With hybrid DFT (HSE06), we obtain for Sc on Hf's site next to Si on Hf's site in HfO2 [Pca21] (charge 0, spin 1/2, about C1 symmetry, nucleus: Hf with 7 O at 2.01 to 2.65 Å, 2.65 Å from the atom with the most spin, mean of 2 alike) (remark: a lower, rearranged state exists; the electron may be partly the host's own; the isotropic part lacks core polarization) an A_iso(¹⁷⁷Hf) of -5.80 MHz and a ¹⁷⁷Hf dipolar HFC A_dip (A∥ = A_iso + 2A_dip) of 0.16 MHz.